First-principles data

[r²SCAN molecular dynamics] chlorine-modified germanium (100) (starting surface: clean, p(2×2) asymmetric dimers, amount added: 6.3 atoms/nm²), recoil ejection of GeCl from the surface, 6.591 eV center-of-mass recoil of GeCl along the outward normal, with its Ge atom 2.03 Å below the highest atom and 3 Ge-Ge bonds to the substrate, cell area 1.28 nm², T = 0 K, one trajectory: pull-back force on GeCl at 166.52 fs = 0.70 eV/Å, pull-back force on GeCl at 202.25 fs = 0.31 eV/Å